Simulation summary

At the DFT-r2SCAN level, the 13 O atoms (those within 4 Å of the defect) at interstitial H (charge -1; as H on metal; nearest metals In at 1.8 Å, In at 2.2 Å, Zn at 2.4 Å, In at 2.5 Å and In at 3.1 Å) in a-InGaZnO (In:Ga:Zn = 4:2:3) (remark: not checked against measurements; a learned potential made the glass; usually not the lowest form at this charge; without the cell's charged background, about 0.2 eV higher per unit of positive charge) shows an initial-state ⟨EB(defect) − EB(no defect)⟩ for the O 1s level of the same atoms of -0.14 eV.

At the DFT-r2SCAN level, the 11 O atoms (those within 4 Å of the defect) at an O vacancy (charge +2; the missing O was bonded to 4 Zn; nearest metals Zn at 2.1 Å, Zn at 2.5 Å, Zn at 2.6 Å, Zn at 2.7 Å and Zn at 3.7 Å) in amorphous In-Zn-O with In:Zn = 1:5 (remark: not checked against measurements; a learned potential made the glass; includes a lasting rearrangement of the glass; without the cell's charged background, about 0.2 eV higher per unit of positive charge) shows an initial-state ⟨EB(defect) − EB(no defect)⟩ for the O 1s level of the same atoms of 0.32 eV.

According to DFT-r2SCAN, the 10 non-hydroxyl O atoms (those within 4 Å of the defect) at interstitial H (charge -1; as a hydroxyl; nearest metals Ga at 2.4 Å, Zn at 2.5 Å, Ga at 2.7 Å, In at 2.9 Å and Zn at 3.0 Å) in low-density amorphous structure of InGaZnO4 at 5.53 grams per cubic centimetre (remark: not checked against measurements; a learned potential made the glass; metals trap two of the electrons, and in HSE06 such forms are almost never as stable as charge +1; includes a lasting rearrangement of the glass; without the cell's charged background, about 0.2 eV higher per unit of positive charge) has an initial-state ⟨EB(defect) − EB(no defect)⟩ for the O 1s level of the same atoms of -0.23 eV.

At the DFT-r2SCAN level, the 12 non-hydroxyl O atoms (those within 4 Å of the defect) at interstitial H (charge -1; as a hydroxyl; nearest metals Zn at 2.4 Å, In at 2.7 Å, Ga at 2.7 Å, Zn at 2.7 Å and In at 2.8 Å) in a-InGaZnO (In:Ga:Zn = 1:3:2) (remark: not checked against measurements; a learned potential made the glass; metals trap two of the electrons, and in HSE06 such forms are almost never as stable as charge +1; includes a lasting rearrangement of the glass; without the cell's charged background, about 0.2 eV higher per unit of positive charge) shows an initial-state ⟨EB(defect) − EB(no defect)⟩ for the O 1s level of the same atoms of -0.16 eV.

According to DFT-r2SCAN, the 13 non-hydroxyl O atoms (those within 4 Å of the defect) at interstitial H (charge +1; as a hydroxyl; nearest metals Ga at 2.4 Å, Zn at 2.8 Å, In at 2.8 Å, In at 3.4 Å and In at 3.5 Å) in a-InGaZnO (In:Ga:Zn = 2:3:1) (remark: not checked against measurements; a learned potential made the glass; without the cell's charged background, about 0.2 eV higher per unit of positive charge) has an initial-state ⟨EB(defect) − EB(no defect)⟩ for the O 1s level of the same atoms of 0.16 eV.

According to PBEsol on HSE06 geometries, the model's 8 O atoms bonded to two Zn, one Ga and one In in the amorphous InGaZnO4 in a stack of Al2O3 on InGaZnO4 (both amorphous) (remark: atoms' shifts narrowly missed their lab check; one small model of the interface) has an average O 1s binding-energy shift in the initial-state approximation, referenced to the mean of the oxygen atoms inside the amorphous InGaZnO4 of 0.35 eV, a min ΔEB(O 1s, initial state) relative to the amorphous InGaZnO4 interior mean of -0.20 eV and a maximum initial-state O 1s core-level shift relative to the mean line inside the amorphous InGaZnO4 of 0.92 eV.

At the DFT-r2SCAN level, the 12 non-hydroxyl O atoms (those within 4 Å of the defect) at interstitial H (charge -1; as a hydroxyl; nearest metals Zn at 2.4 Å, Zn at 2.5 Å, Zn at 2.6 Å, Ga at 2.6 Å and Zn at 3.0 Å) in a-InGaZnO (In:Ga:Zn = 1:3:6) (remark: not checked against measurements; a learned potential made the glass; metals trap two of the electrons, and in HSE06 such forms are almost never as stable as charge +1; includes a lasting rearrangement of the glass; without the cell's charged background, about 0.2 eV higher per unit of positive charge) shows an initial-state ⟨EB(defect) − EB(no defect)⟩ for the O 1s level of the same atoms of -0.07 eV.

At the DFT-r2SCAN level, the 14 O atoms (those within 4 Å of the defect) at interstitial H (charge -1; as H on metal; nearest metals Ga at 1.7 Å, Ga at 1.8 Å, Ga at 2.3 Å, Ga at 2.8 Å and In at 3.3 Å) in amorphous In-Ga oxide (In:Ga = 1:5) (remark: not checked against measurements; a learned potential made the glass; usually not the lowest form at this charge; without the cell's charged background, about 0.2 eV higher per unit of positive charge) shows an initial-state ⟨EB(defect) − EB(no defect)⟩ for the O 1s level of the same atoms of -0.19 eV.

At the DFT-r2SCAN level, the 12 O atoms (those within 4 Å of the defect) at an O vacancy (charge +2; the missing O was bonded to 1 In, 2 Ga and 1 Zn; nearest metals Ga at 2.4 Å, Zn at 2.5 Å, In at 2.5 Å, Ga at 2.8 Å and Ga at 3.6 Å) in a-InGaZnO (In:Ga:Zn = 1:2:1) (remark: not checked against measurements; a learned potential made the glass; without the cell's charged background, about 0.2 eV higher per unit of positive charge) shows an initial-state ⟨EB(defect) − EB(no defect)⟩ for the O 1s level of the same atoms of 0.17 eV.

According to PBEsol on HSE06 geometries, the model's 4 O atoms bonded to two Ga, one In and one Zn in the amorphous InGaZnO4 in a stack of SiO2 on InGaZnO4 (both amorphous, model 2) (remark: atoms' shifts narrowly missed their lab check; one small model of the interface) has an average O 1s binding-energy shift in the initial-state approximation, referenced to the mean of the oxygen atoms inside the amorphous InGaZnO4 of 0.10 eV, a min ΔEB(O 1s, initial state) relative to the amorphous InGaZnO4 interior mean of -0.20 eV and a maximum initial-state O 1s core-level shift relative to the mean line inside the amorphous InGaZnO4 of 0.39 eV.

According to DFT-r2SCAN, the 12 O atoms (those within 4 Å of the defect) at an O vacancy (charge +2; the missing O was bonded to 2 In and 2 Ga; nearest metals In at 2.2 Å, Ga at 2.4 Å, In at 2.5 Å, Ga at 2.6 Å and Ga at 3.4 Å) in amorphous In-Ga oxide (In:Ga = 3:1) (remark: not checked against measurements; a learned potential made the glass; includes a lasting rearrangement of the glass; without the cell's charged background, about 0.2 eV higher per unit of positive charge) has an initial-state ⟨EB(defect) − EB(no defect)⟩ for the O 1s level of the same atoms of 0.19 eV.

According to DFT-r2SCAN, the 11 O atoms (those within 4 Å of the defect) at interstitial H (charge -1; as H on metal; nearest metals Zn at 1.7 Å, Zn at 1.7 Å, Zn at 2.5 Å, Zn at 2.7 Å and Zn at 2.8 Å) in amorphous In-Zn-O with In:Zn = 1:3 (remark: not checked against measurements; a learned potential made the glass; usually not the lowest form at this charge; without the cell's charged background, about 0.2 eV higher per unit of positive charge) has an initial-state ⟨EB(defect) − EB(no defect)⟩ for the O 1s level of the same atoms of -0.20 eV.

At the DFT-r2SCAN level, the 12 O atoms (those within 4 Å of the defect) at an O vacancy holding one H (charge +1; as H on metal; the missing O was bonded to 4 In; nearest metals In at 2.0 Å, In at 2.3 Å, In at 2.6 Å, In at 2.6 Å and In at 3.5 Å) in a-InGaZnO (In:Ga:Zn = 4:1:1) (remark: not checked against measurements; a learned potential made the glass; without the cell's charged background, about 0.2 eV higher per unit of positive charge) shows an initial-state ⟨EB(defect) − EB(no defect)⟩ for the O 1s level of the same atoms of 0.20 eV.

According to DFT-r2SCAN, the 18 non-hydroxyl O atoms (those within 4 Å of the defect) at an O vacancy holding two H (charge +2; as one H on metal and a hydroxyl; the missing O was bonded to 2 In and 2 Zn; nearest metals Zn at 1.9 Å, In at 2.2 Å, In at 2.2 Å, Zn at 2.6 Å and Zn at 3.5 Å) in a-InGaZnO (In:Ga:Zn = 2:1:1) (remark: not checked against measurements; a learned potential made the glass; without the cell's charged background, about 0.2 eV higher per unit of positive charge) has an initial-state ⟨EB(defect) − EB(no defect)⟩ for the O 1s level of the same atoms of 0.19 eV.

At the DFT-r2SCAN level, the 15 O atoms (those within 4 Å of the defect) at an O vacancy holding one H (charge +1; as H on metal; the missing O was bonded to 1 In and 2 Ga; nearest metals Ga at 1.8 Å, Ga at 2.2 Å, In at 2.5 Å, Ga at 2.8 Å and In at 3.6 Å) in amorphous In-Ga-O with In:Ga = 1:1 (remark: not checked against measurements; a learned potential made the glass; without the cell's charged background, about 0.2 eV higher per unit of positive charge) shows an initial-state ⟨EB(defect) − EB(no defect)⟩ for the O 1s level of the same atoms of 0.01 eV.

At the DFT-r2SCAN level, the 11 O atoms (those within 4 Å of the defect) at an O vacancy holding one H (charge +1; as H on metal; the missing O was bonded to 3 Ga; nearest metals Ga at 1.9 Å, Ga at 2.4 Å, Ga at 2.6 Å, Ga at 3.0 Å and Zn at 3.3 Å) in amorphous Ga-Zn-O with Ga:Zn = 2:1 (remark: not checked against measurements; a learned potential made the glass; includes a lasting rearrangement of the glass; without the cell's charged background, about 0.2 eV higher per unit of positive charge) shows an initial-state ⟨EB(defect) − EB(no defect)⟩ for the O 1s level of the same atoms of -0.19 eV.

At the DFT-r2SCAN level, the 14 non-hydroxyl O atoms (those within 4 Å of the defect) at interstitial H (charge +1; as a hydroxyl; nearest metals Ga at 2.5 Å, Zn at 2.6 Å, Ga at 2.8 Å, Ga at 3.4 Å and Zn at 3.5 Å) in amorphous Ga-Zn-O with Ga:Zn = 5:1 (remark: not checked against measurements; a learned potential made the glass; includes a lasting rearrangement of the glass; without the cell's charged background, about 0.2 eV higher per unit of positive charge) shows an initial-state ⟨EB(defect) − EB(no defect)⟩ for the O 1s level of the same atoms of 0.04 eV.

According to PBEsol on r2SCAN geometries, the model's 5 O atoms bonded to three Hf and one Ti in the amorphous HfO2 in a stack of a-HfO2/a-SiO2 between TiN(001) electrodes with 1.7 extra O atoms per nm² (remark: atoms' shifts narrowly missed their lab check; one small model of the interface; the shift's zero is unsure by a few tenths of an eV) has an average initial-state O 1s core-level shift relative to the mean line in amorphous HfO2 3 to 5.5 Å from the metal of 0.16 eV, a minimum initial-state contribution to the O 1s binding-energy shift, measured from the mean line 3 to 5.5 Å into the amorphous HfO2 from the metal of 0.03 eV and a maximum initial-state O 1s core-level shift relative to the mean line in amorphous HfO2 3 to 5.5 Å from the metal of 0.29 eV.

According to PBEsol on r2SCAN geometries, the model's 26 O atoms bonded to two Hf and one Zr in the orthorhombic Hf0.5Zr0.5O2 in a stack of o-Hf0.5Zr0.5O2 layer with a TiN(111) electrode on each side (remark: atoms' shifts narrowly missed their lab check; one small model of the interface; the stack's own moments are left out; the shift's zero is unsure by a few tenths of an eV) has a mean initial-state O 1s binding-energy shift (relative to the mean line 3 to 5.5 Å from the metal in the orthorhombic Hf0.5Zr0.5O2) of -0.33 eV, a lowest initial-state O 1s binding-energy shift (relative to the mean line 3 to 5.5 Å from the metal in the orthorhombic Hf0.5Zr0.5O2) of -0.50 eV and a highest initial-state O 1s binding-energy shift (relative to the mean line 3 to 5.5 Å from the metal in the orthorhombic Hf0.5Zr0.5O2) of -0.06 eV.

According to DFT-r2SCAN, the 12 O atoms (those within 4 Å of the defect) at an O vacancy holding one H (charge +1; as H on metal; the missing O was bonded to 2 In and 2 Zn; nearest metals Zn at 1.9 Å, In at 2.1 Å, In at 2.3 Å, Zn at 2.9 Å and Zn at 3.5 Å) in amorphous In-Zn-O with In:Zn = 1:2 (remark: not checked against measurements; a learned potential made the glass; without the cell's charged background, about 0.2 eV higher per unit of positive charge) has an initial-state ⟨EB(defect) − EB(no defect)⟩ for the O 1s level of the same atoms of 0.15 eV.

According to DFT-r2SCAN, the 13 non-hydroxyl O atoms (those within 4 Å of the defect) at interstitial H (charge -1; as a hydroxyl; nearest metals Ga at 2.4 Å, Ga at 2.6 Å, Zn at 2.6 Å, In at 2.7 Å and In at 2.8 Å) in amorphous In-Ga-Zn oxide (In:Ga:Zn = 5:1:3) (remark: not checked against measurements; a learned potential made the glass; it may ionize in a larger cell; metals trap two of the electrons, and in HSE06 such forms are almost never as stable as charge +1; includes a lasting rearrangement of the glass; without the cell's charged background, about 0.2 eV higher per unit of positive charge) has an initial-state ⟨EB(defect) − EB(no defect)⟩ for the O 1s level of the same atoms of -0.08 eV.

According to DFT-r2SCAN, the 17 O atoms (those within 4 Å of the defect) at an O vacancy holding two H (charge 0; as two H on metals; the missing O was bonded to 3 Ga; nearest metals Ga at 1.8 Å, Ga at 2.0 Å, Ga at 2.4 Å, Ga at 2.8 Å and Zn at 3.2 Å) in amorphous In-Ga-Zn oxide (In:Ga:Zn = 1:4:1) (remark: not checked against measurements; a learned potential made the glass) has an initial-state ⟨EB(defect) − EB(no defect)⟩ for the O 1s level of the same atoms of -0.06 eV.

According to PBEsol on HSE06 geometries, the model's 3 O atoms bonded to one Al and one In in the amorphous Al2O3 in a stack of In-terminated InAs(001) capped with Al2O3 (remark: atoms' shifts narrowly missed their lab check; one small model of the interface) has an average O 1s binding-energy shift in the initial-state approximation, referenced to the mean of the oxygen atoms inside the amorphous Al2O3 of -0.85 eV, a min ΔEB(O 1s, initial state) relative to the amorphous Al2O3 interior mean of -0.94 eV and a maximum initial-state O 1s core-level shift relative to the mean line inside the amorphous Al2O3 of -0.79 eV.

According to DFT-r2SCAN, the 91 O atoms in a-InGaZnO (In:Ga:Zn = 2:1:2) (defect-free quenched configuration #1) (remark: not checked against measurements; a learned potential made the glass) has an average initial-state O 1s binding energy shift of the 4 atoms coordinated by 3 In, relative to the average over all O atoms of -0.10 eV, an initial-state ΔBE(O 1s), avg. of the 8 atoms bonded to 3 In + 1 Zn vs. avg. of all O of -0.04 eV, an average O 1s binding energy of the 11 atoms bound to 1 In, 1 Ga and 1 Zn relative to that of all O atoms (initial-state approximation) of -0.05 eV, an average O 1s binding energy of the 6 atoms bound to 1 In, 1 Ga and 2 Zn relative to that of all O atoms (initial-state approximation) of 0.02 eV and an initial-state ΔBE(O 1s), avg. of the 6 atoms bonded to 1 In + 3 Zn vs. avg. of all O of 0.03 eV.

According to PBEsol on HSE06 geometries, the model's 4 O atoms bonded to one Si and one Zr in the amorphous SiO2 in a stack of Hf0.5Zr0.5O2 on SiO2 (both amorphous) (remark: atoms' shifts narrowly missed their lab check; one small model of the interface; includes this model's interface dipole) has an average O 1s binding-energy shift in the initial-state approximation, referenced to the mean of the oxygen atoms inside the amorphous Hf0.5Zr0.5O2 of -0.36 eV, a min ΔEB(O 1s, initial state) relative to the amorphous Hf0.5Zr0.5O2 interior mean of -0.61 eV and a maximum initial-state O 1s core-level shift relative to the mean line inside the amorphous Hf0.5Zr0.5O2 of 0.07 eV.

According to DFT-r2SCAN, the 98 O atoms in a-InGaZnO (In:Ga:Zn = 2:2:1) (defect-free quenched configuration #8) (remark: not checked against measurements; a learned potential made the glass) has an initial-state ΔBE(O 1s), avg. of the 5 atoms bonded to 2 In + 2 Zn vs. avg. of all O of -0.06 eV, an average initial-state O 1s binding energy shift of the 5 atoms coordinated by 3 In, relative to the average over all O atoms of -0.31 eV, an initial-state ΔBE(O 1s), avg. of the 8 atoms bonded to 3 In + 1 Ga vs. avg. of all O of 0.05 eV, an initial-state ΔBE(O 1s), avg. of the 5 atoms bonded to 3 In + 1 Zn vs. avg. of all O of -0.32 eV, an initial-state ΔBE(O 1s), avg. of the 20 atoms bonded to 1 In + 2 Ga vs. avg. of all O of 0.20 eV and an average O 1s binding energy of the 3 atoms bound to 1 In, 2 Ga and 1 Zn relative to that of all O atoms (initial-state approximation) of 0.62 eV.

At the DFT-r2SCAN level, the 11 O atoms (those within 4 Å of the defect) at an O vacancy (charge +2; the missing O was bonded to 2 In and 2 Zn; nearest metals Zn at 2.4 Å, In at 2.4 Å, In at 2.4 Å, Zn at 2.9 Å and Zn at 3.4 Å) in amorphous In-Ga-Zn oxide (In:Ga:Zn = 1:1:4) (remark: not checked against measurements; a learned potential made the glass; without the cell's charged background, about 0.2 eV higher per unit of positive charge) shows an initial-state ⟨EB(defect) − EB(no defect)⟩ for the O 1s level of the same atoms of 0.29 eV.

At the PBEsol on HSE06 geometries level, the model's 10 O atoms bonded to two Al and two In in the amorphous Al2O3 in a stack of Al2O3 (amorphous) on In2O3(001) (bixbyite) (remark: atoms' shifts narrowly missed their lab check; one small model of the interface; includes this model's interface dipole) shows a mean initial-state O 1s binding-energy shift (relative to the mean line inside the bixbyite In2O3) of 0.10 eV, a lowest initial-state O 1s binding-energy shift (relative to the mean line inside the bixbyite In2O3) of -0.39 eV and a highest initial-state O 1s binding-energy shift (relative to the mean line inside the bixbyite In2O3) of 0.51 eV.

At the DFT-r2SCAN level, the 11 non-hydroxyl O atoms (those within 4 Å of the defect) at interstitial H (charge +1; as a hydroxyl; nearest metals In at 2.4 Å, Zn at 2.5 Å, In at 2.6 Å, Zn at 2.9 Å and In at 3.2 Å) in amorphous In-Zn oxide (In:Zn = 5:1) (remark: not checked against measurements; a learned potential made the glass; without the cell's charged background, about 0.2 eV higher per unit of positive charge) shows an initial-state ⟨EB(defect) − EB(no defect)⟩ for the O 1s level of the same atoms of 0.15 eV.

At the PBEsol on r2SCAN geometries level, the model's 46 O atoms bonded to three Hf in the monoclinic HfO2(010) in a stack of m-phase HfO2(010) film between TiN(001) contacts with 7.5 added oxygen atoms per square nanometer (remark: atoms' shifts narrowly missed their lab check; one small model of the interface; the shift's zero is unsure by a few tenths of an eV) shows an average initial-state O 1s BE shift vs. the mean BE in m-HfO2(010) at 3–5.5 Å from the metal of -0.21 eV, a lower end of the range of initial-state O 1s binding-energy shifts, relative to the line averaged over the region of monoclinic HfO2(010) lying 3 to 5.5 Å from the metal of -0.32 eV and a maximum O 1s BE shift without core-hole screening, w.r.t. the mean for the region of m-HfO2(010) lying 3 to 5.5 Å from the metal of 0.00 eV.

At the DFT-r2SCAN level, the 12 O atoms (those within 4 Å of the defect) at an O vacancy (charge 0; the missing O was bonded to 3 In; nearest metals In at 2.0 Å, In at 2.1 Å, In at 2.3 Å, In at 2.9 Å and Zn at 3.2 Å) in a-InGaZnO (In:Ga:Zn = 10:1:1) (remark: not checked against measurements; a learned potential made the glass; it may ionize in a larger cell) shows an initial-state ⟨EB(defect) − EB(no defect)⟩ for the O 1s level of the same atoms of 0.06 eV.

According to DFT-r2SCAN, the 11 O atoms (those within 4 Å of the defect) at interstitial H (charge -1; as H on metal; nearest metals Zn at 1.7 Å, In at 1.8 Å, Zn at 2.5 Å, In at 2.8 Å and Zn at 3.3 Å) in amorphous In-Zn-O with In:Zn = 1:1 (remark: not checked against measurements; a learned potential made the glass; usually not the lowest form at this charge; without the cell's charged background, about 0.2 eV higher per unit of positive charge) has an initial-state ⟨EB(defect) − EB(no defect)⟩ for the O 1s level of the same atoms of -0.14 eV.